DFT results

α-Al2O3, La_{Al} center, neutral, La relaxed off the site, averaged over directions; HSE06 (partly with r2SCAN force constants) + T-matrix and Boltzmann transport (remark: the same calculation in r2SCAN missed its lab check; may not be converged in the phonon mesh); critical defect density n_c for a 10% loss of lattice thermal conductivity (LTC) at 300 K: 1.5e+19 cm⁻³; critical defect density n_c for a 50% loss of lattice thermal conductivity (LTC) at 300 K: 2.7e+20 cm⁻³
C (Fd-3m), Br on C's site, charge +1, no free-carrier scattering; r2SCAN + T-matrix and Boltzmann transport (remark: this method missed its lab check on dopants that give free carriers); critical defect density n_c for a 10% loss of lattice thermal conductivity (LTC) at 300 K: 9e+17 cm⁻³; critical defect density n_c for a 50% loss of lattice thermal conductivity (LTC) at 300 K: 1.3e+19 cm⁻³
3C-SiC (F-43m), Ti on C's site, charge +2, Ti relaxed off the site, like an interstitial beside a vacancy, no free-carrier scattering; r2SCAN + T-matrix and Boltzmann transport (remark: this method missed its lab check on dopants that give free carriers; the defect's scattering is probably a little low; may not be converged in the phonon mesh); critical defect density n_c for a 10% loss of lattice thermal conductivity (LTC) at 300 K: 2.4e+18 cm⁻³; critical defect density n_c for a 50% loss of lattice thermal conductivity (LTC) at 300 K: 4.4e+19 cm⁻³
zinc-blende GeSi, Ca_{Ge} center, ordered model, charge -2, Ca relaxed off the site, no free-carrier scattering; HSE06 (partly with r2SCAN force constants) + T-matrix and Boltzmann transport (remark: the same calculation in r2SCAN missed its lab check on dopants that give free carriers; from a small supercell, whose images affect the defect strongly; the real, disordered material conducts heat much less well); critical defect density n_c for a 10% loss of lattice thermal conductivity (LTC) at 300 K: 1e+18 cm⁻³; critical defect density n_c for a 50% loss of lattice thermal conductivity (LTC) at 300 K: 1.8e+19 cm⁻³